First-principles data

Compound  Space group  System  Functional  Remark  Result
Y3CuZn2  No. 123  (110) surface plane, thickness t = 9.8 Å  WC  -  near-Fermi-level density of states (DOS, window half-width ≈ 0.2 eV) 0.983 states/eV per atom
Nb3B4  Immm  (010) surface, 6.6 Å film  GGA-PBEsol  -  near-Fermi-level density of states (DOS, window half-width ≈ 0.2 eV) 0.613 states/eV per atom
TiPd4Al3  No. 166  (11-20) surface plane, thickness t = 6.5 Å  GGA-PBEsol  -  near-Fermi-level density of states (DOS, window half-width ≈ 0.2 eV) 0.550 states/eV per atom
Cr2MoVN4  No. 187  (11-20) surface plane, thickness t = 5.5 Å  HSE  -  near-Fermi-level density of states (DOS, window half-width ≈ 0.2 eV) 0.332 states/eV per atom
Zr2Ta3C5  No. 139  (001) surface plane, thickness t = 11.3 Å  GGA-PBEsol  -  near-Fermi-level density of states (DOS, window half-width ≈ 0.2 eV) 0.324 states/eV per atom
ZrPd2Cu  -  (100)-oriented slab, ~8 Å thick ({110} of the parent tetragonal lattice), outermost Cu replaced by Ag  HSE  -  near-Fermi-level density of states (DOS, window half-width ≈ 0.2 eV) 0.700 states/eV per atom
B19 MoRh  -  (001) surface plane, thickness t = 9.6 Å  HISS  -  near-Fermi-level density of states (DOS, window half-width ≈ 0.2 eV) 0.747 states/eV per atom
Au3Ag3Al2  P-62m  (10-10) surface, 18.8 Å film  HSE  -  near-Fermi-level density of states (DOS, window half-width ≈ 0.2 eV) 0.252 states/eV per atom
CaAuGa  No. 12  (110) surface plane, thickness t = 7.8 Å  GGA-PBEsol  -  near-Fermi-level density of states (DOS, window half-width ≈ 0.2 eV) 0.709 states/eV per atom
Co5Pt2  No. 12  (001) surface plane, thickness t = 17.1 Å  HSE  -  near-Fermi-level density of states (DOS, window half-width ≈ 0.2 eV) 0.274 states/eV per atom; spin polarisation in the vicinity of the Fermi level -17.37 %; largest local magnetic moment (spin contribution) 2.369 μ_B
AuAg4Sn  -  (010)-oriented slab, roughly 9 angstroms thick, using the ordered phase's crystallographic axes, outermost tin atoms replaced by antimony  LDA  doubtful  near-Fermi-level density of states (DOS, window half-width ≈ 0.2 eV) 0.374 states/eV per atom
YAg2In  -  (110) film, about 10 Å thick, with Cu for the outermost Ag  HSE  -  near-Fermi-level density of states (DOS, window half-width ≈ 0.2 eV) 0.404 states/eV per atom
Y6AsSe5  No. 12  (010) surface plane, thickness t = 18.1 Å  r²SCAN+SOC  -  near-Fermi-level density of states (DOS, window half-width ≈ 0.2 eV) 0.450 states/eV per atom
LaIrGe  No. 198  (001) surface plane, thickness t = 9.7 Å  r²SCAN  -  near-Fermi-level density of states (DOS, window half-width ≈ 0.2 eV) 0.589 states/eV per atom
Ag4Cu  No. 129  (001) surface plane, thickness t = 19.1 Å  AM05  -  near-Fermi-level density of states (DOS, window half-width ≈ 0.2 eV) 0.280 states/eV per atom
Ca2LaNi  P4mm  -  r²SCAN  -  near-Fermi-level density of states (DOS, window half-width ≈ 0.2 eV) 0.891 states/eV per atom; avg. Fermi velocity v_F 2.771 10⁵ m/s
Ni2Zn2Ge  No. 164  (10-10) surface plane, thickness t = 6.8 Å  GGA-PBEsol  -  near-Fermi-level density of states (DOS, window half-width ≈ 0.2 eV) 0.544 states/eV per atom
PdAuSb2  -  (10-10)-oriented slab, around 15 angstroms thick, outermost antimony swapped out for arsenic  GGA-PBEsol  -  near-Fermi-level density of states (DOS, window half-width ≈ 0.2 eV) 0.462 states/eV per atom
HfZr3VN5  No. 107  (110) surface plane, thickness t = 6.7 Å  r²SCAN  not the ground state  near-Fermi-level density of states (DOS, window half-width ≈ 0.2 eV) 0.256 states/eV per atom; spin polarisation in the vicinity of the Fermi level -5.23 %; largest local magnetic moment (spin contribution) 1.644 μ_B
Sr2NbO4  No. 139  (100) surface plane, thickness t = 4.0 Å  HSEsol  -  near-Fermi-level density of states (DOS, window half-width ≈ 0.2 eV) 0.384 states/eV per atom
MnFeAl4  P4/mmm  -  PBEsol+SOC  -  near-Fermi-level density of states (DOS, window half-width ≈ 0.2 eV) 0.387 states/eV per atom; largest local magnetic moment (spin contribution) 1.073 μ_B; magnitude of the largest atomic orbital magnetic moment 0.032 μ_B
WRu2Ga  No. 123  (110) surface plane, thickness t = 4.2 Å  LDA  -  near-Fermi-level density of states (DOS, window half-width ≈ 0.2 eV) 0.798 states/eV per atom
TiBi2  No. 140  -  r²SCAN  -  near-Fermi-level density of states (DOS, window half-width ≈ 0.2 eV) 0.515 states/eV per atom
MgVN2  R-3m  (10-10) surface, 4.2 Å film  HSE  -  near-Fermi-level density of states (DOS, window half-width ≈ 0.2 eV) 0.159 states/eV per atom; spin polarisation in the vicinity of the Fermi level 100 %; largest local magnetic moment (spin contribution) 1.141 μ_B